SevenNet-l3i5 (machine-learned potential) run on Rh3Co (space group Pm-3m), +1.5% uniaxial strain along [110] finished: V/N = 13.4 A^3/atom